DFT results

Compound	Symmetry	System	Functional	Result
tetragonal V5Ru2Fe	I4/mmm	+2% axial strain in the [001] direction	SCAN	density of states within about 0.2 eV of the Fermi energy 0.688 states/eV per atom
monoclinic ordered Cd0.8Mg0.2S0.6Te0.4	Cm	-	r²SCAN	electron band mass 0.15 m₀